Simulation summary

Compound  Symmetry  System  Method  Remark  Result
layered h-Al₀.₇₅Sc₀.₂₅N (constrained flat) with 12.5 cat.% Mg and charge-compensating nitrogen vacancies (4.17% of N sites)  -  stress-free, one quasi-random Al30Sc12Mg6N46 cell  HSE06 on r²SCAN+rVV10 geometries  this method missed its lab check  calculated VBM–CBM gap (counting any defect levels) 1.53 eV
Lu-doped wurtzite GaN with Lu on 16.7% of cation sites  -  stress-free, one quasi-random Ga40Lu8N48 cell, lowest unconstrained path found for polarization reversal in 48 formula units  HSE06 on r²SCAN+rVV10 geometries  -  calculated VBM–CBM gap (at the transition state) 2.97 eV
polar Pca2₁ phase of Hf₀.₇₅Zr₀.₂₅O₂ with 6.25 cat.% Sc and compensating vacancies on 1.56% of O sites  -  stress-free, one quasi-random Hf23Zr7Sc2O63 cell  DFT (r2SCAN)  not checked against measurements  calculated VBM–CBM gap (counting any defect levels) 4.01 eV
polar orthorhombic (Pca21) ZrO2 with Sr on 3.12% of the cation sites and compensating vacancies on 1.56% of the O sites  -  (001) film at -3% biaxial strain, one quasi-random Zr31SrO63 cell  HSE06 on r²SCAN+rVV10 geometries  not checked against measurements  calculated VBM–CBM gap (counting any defect levels) 5.20 eV
In-doped wurtzite Al₀.₈₃Sc₀.₁₇N with In on 12.5% of cation sites  -  stress-free, one quasi-random Al34Sc8In6N48 cell  HSE06 on r²SCAN+rVV10 geometries  this method missed its lab check  calculated VBM–CBM gap (counting any defect levels) 4.23 eV
Ge-doped monoclinic ZrO₂ (P21/c) with 6.25% of cation sites substituted  -  clamped to the polar phase's (001) plane at +2% biaxial strain, in its own lowest orientation, one quasi-random Zr30Ge2O64 cell  HSE06 on r²SCAN+rVV10 geometries  not checked against measurements  calculated VBM–CBM gap (counting any defect levels) 5.22 eV
wurtzite Al0.75Sc0.25N with Y on 2.08% of the cation sites  -  stress-free, one quasi-random Al35Sc12YN48 cell, lowest unconstrained path found for polarization reversal in 48 formula units  HSE06 on r²SCAN+rVV10 geometries  -  calculated VBM–CBM gap (at the transition state) 4.18 eV
monolayer NbOCl₂ in the NbOI₂ structure  -  relaxed from a polar start  r²SCAN+rVV10  not checked against measurements  calculated VBM–CBM gap 1.11 eV
polar orthorhombic (Pca21) Hf0.5Zr0.5O2 with V on 12.5% of the cation sites and N on 6.25% of the anion sites  -  stress-free, one quasi-random Hf14Zr14V4O60N4 cell  hybrid DFT (HSE06)  not checked against measurements; the polar phase is strongly distorted  calculated VBM–CBM gap (counting any defect levels) 3.85 eV
planar-constrained hexagonal h-AlN with 16.7% of the cations replaced by Er  -  stress-free, one quasi-random Al40Er8N48 cell  DFT (LDA)  the same calculation in HSE06 missed its lab check; 4f levels left out  calculated VBM–CBM gap (counting any defect levels) 2.06 eV
antiparallel-stacked HfSe₂ bilayer in the AbC AcB configuration  -  under a vertical pressure of 8 GPa, sites lettered from the bottom, anions in capitals  DFT (LDA)  not checked against measurements  calculated VBM–CBM gap 0.21 eV
wurtzite Zn0.67Mg0.33O with Na on 4.17% of the cation sites and compensating vacancies on 2.08% of the O sites  -  stress-free, one quasi-random Zn30Mg16Na2O47 cell, lowest unconstrained path found for polarization reversal in 48 formula units  HSE06 on r²SCAN+rVV10 geometries  -  calculated VBM–CBM gap (at the transition state) 3.10 eV
AlCl3  C2/m  -  r²SCAN+rVV10//rev-vdW-DF2  on a k-mesh that can miss the band edges  calculated VBM–CBM gap 5.76 eV
layered hexagonal phase of GaN containing calcium at 4.17% and titanium at 4.17% of the cation sites, constrained to stay flat  -  stress-free, one quasi-random Ga44Ca2Ti2N48 cell  HSE06 on r²SCAN+rVV10 geometries  this method missed its lab check  calculated VBM–CBM gap (counting any defect levels) 2.72 eV
La-doped wurtzite Al₀.₇₅Sc₀.₂₅N with La on 4.17% of cation sites  -  stress-free, one quasi-random Al34Sc12La2N48 cell, uniform polarization reversal through the layered hexagonal structure  HSE06 on r²SCAN+rVV10 geometries  -  calculated VBM–CBM gap (at the transition state) 2.93 eV
monoclinic (P21/c) HfO2 with Lu on 3.12% of the cation sites and Ta on 3.12% of the cation sites  -  stress-free, one quasi-random Hf30LuTaO64 cell  HSE06 on r²SCAN+rVV10 geometries  not checked against measurements  calculated VBM–CBM gap (counting any defect levels) 5.26 eV
sphalerite-type GaN with Er occupying 4.17% of the cation sublattice  -  stress-free, one quasi-random Ga46Er2N48 cell  HSE06 on r²SCAN+rVV10 geometries  this method missed its lab check; 4f levels left out  calculated VBM–CBM gap (counting any defect levels) 3.08 eV
tetragonal (P42/nmc) ZrO2 with Ca on 6.25% of the cation sites and compensating vacancies on 3.12% of the O sites  -  stress-free, one quasi-random Zr30Ca2O62 cell  hybrid DFT (HSE06)  not checked against measurements; the tetragonal cell is distorted, and is tetragonal only on average  calculated VBM–CBM gap (counting any defect levels) 5.64 eV
polar orthorhombic (Pca21) HfO2 with Ba on 9.38% of the cation sites and compensating vacancies on 4.69% of the O sites  -  stress-free, one quasi-random Hf29Ba3O61 cell, uniform polarization reversal through the tetragonal structure  HSE06 on r²SCAN+rVV10 geometries  a more distorted form of the stress-free polar phase is lower; the tetragonal structure is no minimum here, so the path may pass by others  calculated VBM–CBM gap (at the transition state) 4.85 eV
Sr-doped antipolar orthorhombic Pbca HfO₂ with 3.12% Sr on the cation sites and 1.56% charge-compensating O vacancies on the O sites  -  clamped to the polar phase's (111) plane at -2% biaxial strain, in its own lowest orientation, one quasi-random Hf31SrO63 cell  r²SCAN+rVV10  not checked against measurements  calculated VBM–CBM gap (counting any defect levels) 4.60 eV
polar orthorhombic (Pca21) ZrO2  -  (111) film at -1% biaxial strain  HSE06 on r²SCAN+rVV10 geometries  not checked against measurements  calculated VBM–CBM gap 5.54 eV
anatase TiO2 with 1 La for Ti and 1 F for O in 8 formula units  -  lowest arrangement found, stress-free, space group Cm  HSE06 on r²SCAN+rVV10 geometries  not checked against measurements; functionals give different space groups  calculated VBM–CBM gap 3.74 eV
defective monoclinic Hf₀.₇₅Zr₀.₂₅O₂ (P21/c) containing non-charge-compensated O vacancies, 3.12% of O sites  -  stress-free, one quasi-random Hf24Zr8O62 cell  DFT (LDA)  not checked against measurements  calculated VBM–CBM gap (counting any defect levels) 0.86 eV
polar orthorhombic (Pca21) HfO2 with Sr on 6.25% of the cation sites and compensating vacancies on 3.12% of the O sites  -  (111) film at 0% biaxial strain, one quasi-random Hf30Sr2O62 cell  HSE06 on r²SCAN+rVV10 geometries  not checked against measurements  calculated VBM–CBM gap (counting any defect levels) 5.19 eV
gadolinium-doped tetragonal HfO₂ (space group P42/nmc) with Gd on 6.25% of its cation sites and compensating vacancies on 1.56% of its O sites  -  clamped to the polar phase's (111) plane at -1% biaxial strain, in its own lowest orientation, one quasi-random Hf30Gd2O63 cell  DFT (LDA)  not checked against measurements; the tetragonal cell is distorted, and is tetragonal only on average; 4f levels left out  calculated VBM–CBM gap (counting any defect levels) 4.24 eV
180° polarization domain wall on (314̄0) in wurtzite-structure CdSe  -  an IDB* with a kink every 3½ cells, whose step moves those kinks, at +3% biaxial strain across the polar axis  HSE06 on r²SCAN+rVV10 geometries  not checked against measurements; small changes of the gap are unreliable  calculated VBM–CBM gap (of a single domain, on the supercell's k-mesh) 1.37 eV; calculated VBM–CBM gap (with the walls, on the supercell's k-mesh) 1.37 eV; VBM energy measured from the VBM of a single domain 0.02 eV; conduction-band edge shift relative to a single domain 0.02 eV
rock salt GaN with Mg on 8.33% of the cation sites and Si on 8.33% of the cation sites  -  stress-free, one quasi-random Ga40Mg4Si4N48 cell  DFT (r2SCAN)  the same calculation in HSE06 missed its lab check  calculated VBM–CBM gap (counting any defect levels) 1.61 eV
planar-constrained hexagonal h-ZnO with 33.3% of the cations replaced by Mg  -  clamped to the wurtzite phase's (0001) plane at -3% biaxial strain, one quasi-random Zn32Mg16O48 cell  HSE06 on r²SCAN+rVV10 geometries  this method missed its lab check  calculated VBM–CBM gap (counting any defect levels) 3.09 eV
cubic zinc-blende GaN with 12.5% of the cations substituted by Zn and 12.5% by Hf  -  stress-free, one quasi-random Ga36Zn6Hf6N48 cell  DFT (LDA)  the same calculation in HSE06 missed its lab check  calculated VBM–CBM gap (counting any defect levels) 1.58 eV
180° polarization domain wall on (112̄0) in wurtzite-structure BN  -  the armchair inversion boundary, at -4% biaxial strain across the polar axis  r²SCAN+rVV10  not checked against measurements; small changes of the gap are unreliable  calculated VBM–CBM gap (of a single domain, on the supercell's k-mesh) 5.25 eV; calculated VBM–CBM gap (with the walls, on the supercell's k-mesh) 5.24 eV; VBM energy measured from the VBM of a single domain -0.03 eV; conduction-band edge shift relative to a single domain -0.04 eV
indium- and tantalum-codoped ZrO₂, space group Pbcn (No. 60), cation-site fractions 12.5% In and 12.5% Ta  -  stress-free, one quasi-random Zr24In4Ta4O64 cell  DFT (r2SCAN)  not checked against measurements  calculated VBM–CBM gap (counting any defect levels) 4.41 eV
Sc-doped wurtzite GaN with Sc on 33.3% of cation sites  -  (0001) film at +2% biaxial strain, one quasi-random Ga32Sc16N48 cell, lowest unconstrained path found for polarization reversal in 48 formula units  HSE06 on r²SCAN+rVV10 geometries  -  calculated VBM–CBM gap (at the transition state) 3.16 eV